DFT results

V<sub>2</sub>Ir<sub>3</sub>Zn (110) (space group P4/mmm, tetragonal), film thickness 7.9 Å
functional: r2SCAN+SOC
calculated band gap: 0.0 eV

YCo<sub>4</sub>Sn<sub>2</sub>Ge<sub>4</sub> (001) (space group I-42m, tetragonal), film thickness 12.5 Å
functional: HSE12s
calculated band gap: 0.0 eV